Simulation summary

ordered Mg0.5Cd0.5S (No. 33) by Pollmann-Büttner model on r2SCAN, with the ions' screening => binding energy of the direct exciton with the ions' screening 0.0645 eV, radius of the direct exciton with the ions' screening 15.2 Å
aluminum arsenate (No. 65) by Pollmann-Büttner model on r2SCAN, with the ions' screening => binding energy of the direct exciton with the ions' screening 0.0574 eV, radius of the direct exciton with the ions' screening 10.3 Å